Simulation summary

C$_2$CrMoVW [P4mm, no. 99] by DFT-PBEsol → calculated band gap E$_g$ 0.00 eV
In$_3$PS$_3$ [Cm, no. 8], on the lattice of In3AsS3 by DFT-PBEsol → min. optical phonon freq. at Γ (imag. as negative) 38.90 cm⁻¹
CuF$_2$K [I$\bar{4}$2d, no. 122] by DFT-HSE06 (remark: without LO-TO splitting) → top zone-centre optical mode 347 cm⁻¹
F$_2$Sr$_2$Te$_2$Zn [P$\bar{4}$m2, no. 115], +3.6% biaxial strain in the (100) plane by r2SCAN+D3(BJ) → calculated band gap E$_g$ 1.69 eV
Au$_2$S$_4$SiZn [Pmn2$_1$, no. 31], -3.6% biaxial strain in the (001) plane, other dimensions held by PET-OMAD-S+D3(BJ) (machine-learned potential) → E$_{strain}$ 26.24 meV atom⁻¹, mean biaxial stress (tension positive) -6.743 GPa
MgNbPt$_2$ [P4/mmm, no. 123] by DFT-PBEsol → min. optical phonon freq. at Γ (imag. as negative) 91.50 cm⁻¹
Na$_7$O$_6$Sb [R3, no. 146] by G0W0+BSE → binding energy E$_b$ of the lowest-energy direct exciton 0.886 eV, RI at 589 nm (incl. excitons) 1.792
S$_2$Se$_4$SnZr$_2$ [P3m1, no. 156], +2.4% uniaxial strain along [11-20] by rVV10 → min. optical phonon freq. at Γ (imag. as negative) 20.96 cm⁻¹
ZnGaAsO [Pca21] by DFT-HSE06 → min. optical phonon freq. at Γ (imag. as negative) 72.06 cm⁻¹
ZrNi4Ag [F-43m] by DFT-r2SCAN → D(E) averaged from about 0.2 eV below to about 0.2 eV above E$_F$ 0.615 states/eV per atom, orientationally averaged unscreened plasma frequency 3.674 eV, ρ$_{0λ}$ averaged over transport directions 12.39 10⁻¹⁶ Ω m²
Al$_3$FeMnZn [I4/mmm, no. 139], on the lattice of MnFeAgAl3 by DFT-PBEsol (remark: without LO-TO splitting) → top zone-centre optical mode 367 cm⁻¹
GeMn$_2$ [P6$_3$/mmc, no. 194] by MS1 → D(E) averaged from about 0.2 eV below to about 0.2 eV above E$_F$ 0.446 states/eV per atom, spin polarization near the Fermi level 22.27 %, highest spin moment of any atom 3.158 Bohr magnetons
AuCrO2 [P63/mmc] by LAK (remark: not the ground state) → E$_f$ -1.71 eV/atom
w-InN by DFT-PBEsol → K$_0$ 135 GPa; vs expt.: bulk modulus 140 GPa (wurtzite, X-ray)
B$_2$CaCo$_3$ [P6/mmm, no. 191] by SevenNet-l3i5 (machine-learned potential) → min. optical phonon freq. at Γ (imag. as negative) 165.9 cm⁻¹
GeVZn [P4/nmm, no. 129] by DFT-HSE06 → atomic volume 14.9 Å^3/atom